Ga2TiO2 (C2221, No. 20) was studied in DFT (r2SCAN) (remark: the magnetic order is undecided), where its net magnetic moment equals 0.0 μB/atom.
MgNb2O4 (P-31m, No. 162) was studied in DFT (r2SCAN), where its volume equals 11 Å³/atom.